- fluorinated m-HfO2(-111) slab with 18.3 F atoms per nm² of surface, C atom (bonded to H, O and 2 C) of intact adsorbed AlMe2(OiPr), coverage 0.76 × 10¹⁴ cm⁻²: r²SCAN+rVV10 (remark: the surface is metastable, as it has a lower form; a bond of the surface opens) d(C–H) 1.09 Å, d(C–O) 1.47 Å, min. C-C bond distance 1.51 Å, longest C–C bond length 1.52 Å, vertical distance above the highest heavy atom of the adsorbate-free surface 2.5 Å